| Formula | Symmetry | System | Method | Result |
|---|---|---|---|---|
| NaMnP (sodium manganese phosphide) | P4/nmm | (100) surface, t_film = 3.8 Å | PET-OMat-S (machine-learned potential) | E_surf 0.87 J m⁻² |
| zinc silicon nitride(11-20) surface | P3m1 | t_film = 4.6 Å | PBEsol+D3(BJ) | electron affinity χ 4.48 eV |